Calculated properties

HSE run on Cs₃BS₃ in P2₁/c, No. 14 finished: theoretical band gap = 3.51 eV
r²SCAN run on Sc10Ge3Te3 in P-62m finished: elastic constant (C11) = 161 GPa, elastic constant (C12) = 62.3 GPa, elastic constant (C13) = 36.1 GPa, elastic constant (C33) = 147 GPa, elastic constant (C44) = 46.0 GPa
r²SCAN shifted to the HSE06 gap run on SrTiO3 in R-3 finished: onset of direct absorption at 1 per μm = 5.42 eV, theoretical onset above band gap = 0.02 eV, onset of direct absorption at 10 per μm = 5.61 eV, direct absorption at 589 nm = 0.00 per μm, efficiency of an ideal solar cell 0.5 μm thick by direct absorption = 0.0 %
r²SCAN run on TiFeIrGe in F4̄3m, No. 216 finished: sizes of spin moments (with spin-orbit coupling, Fe) = 2.08 μB
r²SCAN+rVV10 run on LiUCl₆ in C2, No. 5 finished: magnetisation = 0.056 T
r²SCAN+U run on Sr₂WMoO₆ in P2₁/c, No. 14 finished: electron effective mass = 3.20 m_e
r²SCAN run on Er₄YAl₁₅ in R3̄m, No. 166 finished: nearest neighbours (Al–Al) = 2.71 Å, nearest neighbours (Er–Al) = 2.95 Å, nearest neighbours (Y–Al) = 3.02 Å
r²SCAN+rVV10 run on LiTl₂TaS₄ in C2, No. 5 finished: formation energy = -0.94 eV/atom